1. bare C54-TiSi<sub>2</sub>(001) slab, reaction [C2H5O]* + MoO2Cl2 → Cl* + [C2H5O]MoO2Cl at a full inhibitor layer of ethanol (bound by EtOH → C2H5O* + H*; 5.1 per nm²), 1.57 nm² cell: r²SCAN+rVV10 (remark: not checked against measurements; other bonds change too; the slab has a lower form) ΔE, separated reactants → adsorbed products -0.96 eV, overall reaction energy, separated reactants to separated products -0.02 eV
2. the reaction C2H5* → C2H4* + H* on Al/Sc-terminated Al3Sc(111): rev-vdW-DF2 (remark: not checked against measurements) reaction energy with each species adsorbed separately 0.00 eV
3. SiO<sub>2</sub>(101) surface (α-cristobalite) bearing 4.9 OH/nm² as single silanols, reaction O-Zr(C5H5)(NMe2)2* + H → O-Zr(C5H5)(NMe2)* + HNMe2 (ligand's removal by a hydrogen atom; following O-H* + ZrCp(NMe2)3 → O-Zr(C5H5)(NMe2)2* + HNMe2; the grafted Zr is bonded to one O of the surface), 1.63 nm² cell: r²SCAN+rVV10 (remark: not checked against measurements) reaction energy ΔE, separated reactants → separated products, at the most favorable site found -0.61 eV
4. the reaction Ru(chd)* → Ru* + chd* on Al-terminated RuAl(100), chd: 1,3-cyclohexadiene: RPBE//rev-vdW-DF2 (remark: this method puts whole depositions too far uphill) reaction energy with each species adsorbed separately 0.86 eV
5. Si<sub>4</sub>O<sub>5</sub>N<sub>2</sub> (amorphous), reaction Si-O + NH3 → Si-NH2 + H-O of one molecule with one Si-O bond, mean over 3 typical bonds: r²SCAN+rVV10 (remark: this method missed its lab check on reaction energies; a learned potential made the glass; at some sites the attacked bond doesn't fully break) E(product) − E(empty glass) − E(free molecule) 1.56 eV
6. CHCHCHC* dissociation into CHCHC* and CH* on Ru(10-11): r²SCAN+rVV10//rev-vdW-DF2 (remark: not checked against measurements) reaction energy with each species adsorbed separately -0.63 eV
7. the reaction Ti(NH3)Cl2* → TiCl2* + NH3* on N/Ti-terminated TiN(100): r²SCAN+rVV10//rev-vdW-DF2 (remark: this method puts whole depositions too far uphill) reaction energy with each species adsorbed separately 0.05 eV
8. conversion of adsorbed CH<sub>2</sub>CCHCCH and adsorbed oxygen into adsorbed CHCCHCCH and adsorbed OH on Mo(110): rev-vdW-DF2 (remark: not checked against measurements) reaction energy with each species adsorbed separately 0.43 eV
9. the reaction AlH(N(CH3)3)* → Al(N(CH3)3)* + H* on Al/Rh-terminated RhAl(110): RPBE//rev-vdW-DF2 (remark: this method puts whole depositions too far uphill) reaction energy with each species adsorbed separately -0.23 eV
10. W(110): cyclo[CH<sub>2</sub>CH<sub>2</sub>CH<sub>2</sub>CH<sub>2</sub>CH<sub>2</sub>]* → cyclo[CH<sub>2</sub>CH<sub>2</sub>CH<sub>2</sub>CH<sub>2</sub>CH]* + H*: rev-vdW-DF2 (remark: not checked against measurements) reaction energy with each species adsorbed separately -0.76 eV
11. amorphous Si3N4 with 4.3 NH2 and 4.3 NH per nm², reaction Ru(PhEt)(Et-chd) → Ru(PhEt)* + Et-chd (Ru(PhEt)(Et-chd) = (1-ethyl-1,4-cyclohexadiene)(ethylbenzene)ruthenium) at a full inhibitor layer of acetic acid (bound by AcOH + NH2* → C2H3O2* + NH3; 4.3 per nm²), less one molecule per cell,, 1.16 nm² cell: rev-vdW-DF2//r²SCAN+rVV10 (remark: not checked against measurements; its edge-sharing tetrahedra may be unusually reactive; one patch of a glass that a learned potential made; the separated products may be too high; the slab has a lower form) overall reaction energy, separated reactants to separated products 2.05 eV
12. the reaction cyclo[CCH2CHCHCHCHCH2CH]* → cyclo[CCH2CHCHCHCHCHCH]* + H* on Al-terminated θ-CuAl2(001): rev-vdW-DF2 (remark: not checked against measurements) reaction energy with each species adsorbed separately 0.13 eV